Simulation summary

At the RPBE on r2SCAN geometries level, a single interstitial Ge atom in a-TiB₂ (inserted into the largest voids, then relaxed, average over sites) (remark: the same calculation in r2SCAN missed its lab check; a learned potential made the glass; other atoms move most in some hops; the glass settled further at some sites; an estimate, as the glass settled further at some sites; some hops end in hardly any well; some hops don't start from their lowest state; single hops understate the barrier to diffusion) shows a saddle-point energy of the lowest-barrier hop relative to bulk Ge of 2.82 eV. According to RPBE on r2SCAN geometries, a single interstitial Pd atom in a-W₂C (inserted into the largest voids, then relaxed, average over sites) (remark: the same calculation in r2SCAN missed its lab check; a learned potential made the glass; the glass settled further at some sites; an estimate, as the glass settled further at some sites; single hops understate the barrier to diffusion) has a saddle-point energy of the lowest-barrier hop relative to bulk Pd of 2.77 eV.